[the study of a molecule's splitting in DFT (r2SCAN, on a path from the gas that only a learned potential relaxed)] (31-2)-oriented Sc4ZrO surface (C2/m, #12) (remark: on (31−2)): barrier to splitting gaseous H2 in r2SCAN = 0 eV
[DFT (r2SCAN)] (001)-oriented Gd2RuGa4Sn2 surface (I4/mmm, #139) (remark: on (001), next to Gd and Sn): barrier to splitting gaseous H2 in r2SCAN = 0.97 eV, barrier to splitting adsorbed H2 in r2SCAN = 1.08 eV, transition-state energy for splitting H2 in r2SCAN = 0.97 eV, energy of H2's fragments side by side in r2SCAN = 0.87 eV
[DFT (r2SCAN)] (210)-oriented wurtzite-stannite copper cadmium germanium sulfide surface (Pmn2_1, #31) (remark: on (210), next to Cd and S): barrier to splitting gaseous H2 in r2SCAN = 0.965 eV, barrier to splitting adsorbed H2 in r2SCAN = 1.05 eV, transition-state energy for splitting H2 in r2SCAN = 0.97 eV, energy of H2's fragments side by side in r2SCAN = 0.74 eV
[DFT (r2SCAN)] (101)-oriented ZrMnSi2 surface (Immm, #71) (remark: on (101), with the saddle 0.24 eV below the gas): barrier to splitting gaseous H2 in r2SCAN = 0 eV